First-principles data

Within r²SCAN+rVV10, SrTeO3 in P21/m is found to have a density of 5.40 g/cm³, an energy above competing phases of 27 meV/atom and a cohesive energy of 4.72 eV/atom. In experiments on SrTeO3 (phase not stated), the density is 4.82 g/cm³.
Within r²SCAN, As1 Ni2 Te1 in P-6m2 is found to have a shear modulus of 39 GPa and a Young's modulus of 107 GPa.
Co1 Si1 Y2 in P63/mmc was studied in r²SCAN, where its bulk modulus equals 55 GPa.
Within HSE, Hf1 N6 Re2 in C2/c is found to have a calculated band gap of 1.9 eV.
Within r²SCAN, a (1 0 -1)-oriented Cs4 F9 K1 O3 Sn1 W1 surface in Pm is found to have a surface energy of 0.2 J/m2.
Al2 Be12 Mg3 N12 in P-31m was studied in r²SCAN, where its magnetic moment equals 0.0 μB/atom.
Within r²SCAN, Nb3CuC2S2 in P3m1 is found to have a shear modulus of 105 GPa and a Young's modulus of 267 GPa.
Within r²SCAN, B4 Co4 Y1 in P42/nmc is found to have a shear modulus of 117 GPa and a Young's modulus of 302 GPa.